Simulation summary

r²SCAN run on Cu4CaSrO4 in I-4m2, applied [100]–[001] shear of +4.5% finished: mean electron mass = 0.34 m_e
EV93 run on C7H8S in P21, +1.2% (010) biaxial strain finished: mean electron mass = 1.77 m_e